Simulation summary

Calculations on CsK₂BiF₆ (R3) (at 3 GPa) with r2SCAN yield a lowest optical phonon at the zone centre (negative if imaginary) of 68.25 cm⁻¹, a mean electronic relative permittivity of 2.303, a long-wavelength refractive index (mean over directions) of 1.518 and a birefringence (extraordinary less ordinary index) of -0.023.
Calculations on Mo2SiGe (Pmmm) with r2SCAN yield a lowest optical phonon at the zone centre (negative if imaginary) of -133.2 cm⁻¹.
With rVV10, we obtain for Sn₃TiS₇Te (P3m1) a lowest optical phonon at the zone centre (negative if imaginary) of 18.26 cm⁻¹.
Calculations on TiNbRu2 (P4/mmm) (+2.4% shear strain between [100] and [001]) with PET-OMAD-S (machine-learned potential) yield a lowest optical phonon at the zone centre (negative if imaginary) of 123.8 cm⁻¹.
With MACE-MPA-0 (machine-learned potential), we obtain for Ba3SnS4O (R3m) a lowest optical phonon at the zone centre (negative if imaginary) of 45.46 cm⁻¹.
Calculations on K2AlInO4 (P2/m) with SevenNet-0 (machine-learned potential) yield a lowest optical phonon at the zone centre (negative if imaginary) of 100.2 cm⁻¹.
With r2SCAN, we obtain for MgCd₃Se₄ (P3m1) a lowest optical phonon at the zone centre (negative if imaginary) of 29.11 cm⁻¹, a mean lattice thermal conductivity at 300 K of 6.227 W/(m K), a lattice thermal conductivity across the c axis at 300 K of 6.868 W/(m K), a lattice thermal conductivity along the c axis at 300 K of 4.945 W/(m K) and a mean lattice thermal conductivity at 300 K with a single isotope of each element of 6.396 W/(m K).
With r²SCAN+D3(BJ), we obtain for VF₂Cl₂ (P2/c) (at 1.5 GPa) a lowest optical phonon at the zone centre (negative if imaginary) of 59.61 cm⁻¹.
With PBEsol, we obtain for NbRhCu₄ (F4̄3m) a lowest optical phonon at the zone centre (negative if imaginary) of 98.14 cm⁻¹, an electron-phonon coupling constant λ of 0.138 and an electrons' mean free path at 300 K of 14.39 nm.
With HSE06, we obtain for AlB3P2As2 (P3m1) (+2% biaxial strain in the (0001) plane, other dimensions held) a lowest optical phonon at the zone centre (negative if imaginary) of 75.69 cm⁻¹.
With r²SCAN+D3(BJ), we obtain for AlTe (R-3m) (started as C2/m) a lowest optical phonon at the zone centre (negative if imaginary) of 51.91 cm⁻¹, a mean lattice thermal conductivity at 300 K of 12.00 W/(m K), a lattice thermal conductivity across the c axis at 300 K of 17.24 W/(m K) and a mean lattice thermal conductivity at 300 K with a single isotope of each element of 12.92 W/(m K).
With r2SCAN, we obtain for TiRh₂Ge₂ (I4/mmm) (+2% biaxial strain in the (001) plane) a lowest optical phonon at the zone centre (negative if imaginary) of 51.17 cm⁻¹.
With r2SCAN, we obtain for Hg₄ZnS₃Se₂ (R3m) (on the lattice of Cd4ZnS3Se2) a lowest optical phonon at the zone centre (negative if imaginary) of 13.19 cm⁻¹.
Calculations on RbTlSn₂Cl₆ (R3) with r2SCAN (remark: doubtful: it relaxed to a cell whose proportions differ from the given one's by over 8%) yield a lowest optical phonon at the zone centre (negative if imaginary) of 35.30 cm⁻¹, a mean electronic relative permittivity of 3.452 and a long-wavelength refractive index (mean over directions) of 1.858.
With PBEsol, we obtain for Ti4WCo3 (P4/mmm) a lowest optical phonon at the zone centre (negative if imaginary) of 68.26 cm⁻¹.
With PET-MAD-S 1.6 (machine-learned potential), we obtain for SnGe (Cm) a lowest optical phonon at the zone centre (negative if imaginary) of 38.18 cm⁻¹.
With r2SCAN, we obtain for Rb₂ZnCl₄ (I4/mmm) a lowest optical phonon at the zone centre (negative if imaginary) of 57.63 cm⁻¹, a mean electronic relative permittivity of 2.754, a long-wavelength refractive index (mean over directions) of 1.660 and a birefringence (extraordinary less ordinary index) of -0.039.
Calculations on B19 WIr (-2.25% biaxial strain in the (010) plane, other dimensions held) with vdW-DF2 yield a lowest optical phonon at the zone centre (negative if imaginary) of 94.51 cm⁻¹.
With EAM (force field), we obtain for Pd₃AgCu₂ (P3̄m1) (+1.2% shear strain between [11-20] and [0001]) a lowest optical phonon at the zone centre (negative if imaginary) of 41.23 cm⁻¹.
Calculations on RuAu (P-3m1) with PBEsol yield a lowest optical phonon at the zone centre (negative if imaginary) of 38.99 cm⁻¹, a resistivity from phonons at 300 K (in the basal plane) of 12.90 μΩ cm, a resistivity from phonons at 300 K (along c) of 29.74 μΩ cm, an electron-phonon coupling constant λ of 0.470 and an electrons' mean free path at 300 K of 5.957 nm.
With PET-OMAD-S (machine-learned potential), we obtain for In5P4Sb (I-4m2) a lowest optical phonon at the zone centre (negative if imaginary) of 39.42 cm⁻¹.
With MACE-MPA-0 (machine-learned potential), we obtain for Cu₂CaSnSSe₃ (Cm) a lowest optical phonon at the zone centre (negative if imaginary) of 43.65 cm⁻¹.
With PBEsol, we obtain for CdSc₂S₄ (P4̄2m) a lowest optical phonon at the zone centre (negative if imaginary) of 65.65 cm⁻¹, a mean electronic relative permittivity of 5.564, a long-wavelength refractive index (mean over directions) of 2.359 and a birefringence (extraordinary less ordinary index) of -0.057.
Calculations on Ag₂AuCu (P4/mmm) with EAM (force field) yield a lowest optical phonon at the zone centre (negative if imaginary) of 77.97 cm⁻¹.